an extra Pb atom in amorphous Pd78Cu6Si16, relaxed from the largest voids, mean over sites / r2SCAN (remark: not checked against measurements; a learned potential made the glass) / solution energy (against bulk Pb): -0.16 eV / solution energy at the easiest hop's saddle (against bulk Pb): 1.04 eV
Al3Sc (Pm-3m), interstitial Cl, under 1 bar each of HCl and H2, if no compound forms / RPBE on rescaled r2SCAN geometries (remark: not checked against measurements) / log10 of the solubility in Cl atoms per host atom (100 °C): -62.2 / log10 of the solubility in Cl atoms per host atom (400 °C): -36.2 / log10 of the solubility in Cl atoms per host atom (800 °C): -24.1
WHCp2 adsorbed on W(110) / rev-vdW-DF2 (remark: this method missed its lab check) / formation energy (against W(s), CH4(g) and H2(g)): 7.73 eV
amorphous In-Ga-Zn oxide (In:Ga:Zn = 1:3:2), Ga atom (bonded to 4 O at 1.83 to 1.90 Å) (the lower in coupling of 2 such), defect-free, quenched sample 1 / LAK on r2SCAN geometries (remark: such values missed their lab check; a learned potential made the glass) / quadrupole coupling C_Q of ⁷¹Ga: -22.0 MHz
loss of one Si atom from Si(NH3) to give NH3 in the gas phase / PBE0-D3(BJ)//ωB97X-D3(BJ) (remark: not checked against measurements) / bond dissociation energy at 0 K: 1.08 eV
prereaction complex for Al(CH3)3(g) + SiF(OSiH3)3(g) → Al(CH3)2F(g) + Si(CH3)(OSiH3)3(g), singlet; second reactant: a molecular model of a fluoride; surface modeled: silica / PBE0-D3(BJ)//ωB97X-D3(BJ) (remark: not checked against measurements) / enthalpy at 298 K relative to the separated reactants: -50.8 kJ/mol
reaction RuO(OH)* + H* → RuO* + H2O* on the Ru(0001) surface / harmonic transition-state theory on rev-vdW-DF2 (remark: this method missed its lab check on barriers; the saddle is only one stage's, and another may be higher; DFT didn't follow the whole path; the saddle is mainly another motion than the bond's breaking) / log10 of the forward rate constant in s⁻¹ (200 °C, per site at unit coverages): 0.2 / log10 of the forward rate constant in s⁻¹ (300 °C, per site at unit coverages): 2.6 / log10 of the forward rate constant in s⁻¹ (400 °C, per site at unit coverages): 4.3 / log10 of the backward rate constant in s⁻¹ (300 °C, per site at unit coverages): 8.6
α-GeSe (Pnma), La on Ge's site, with the pure elements as reservoirs / r2SCAN+rVV10 with HSE06 band edges (remark: not converged with the cell's size; not checked against measurements) / formation energy with Fermi level in mid gap: -4.32 eV / most stable charge with Fermi level in mid gap: 1 e